{"compound": "Mg1 Mn1 Pd6", "space_group": "I4mm, no. 107", "system": "V_Mg^0, 32-atom cell", "method": "PBEsol", "remark": "doubtful", "net spin magnetization integrated over the cell [Bohr magnetons]": 18.38}
{"compound": "In1 N7 Sc4 Y2", "space_group": "R-3m, no. 166", "system": "V_Y^0, 42-atom cell", "method": "PBEsol", "remark": "doubtful: the moment doesn't fit the electron count, so bands are partly filled on this k-mesh", "net spin magnetization integrated over the cell [Bohr magnetons]": 1.654, "max. atomic spin moment m_s [Bohr magnetons]": 0.331}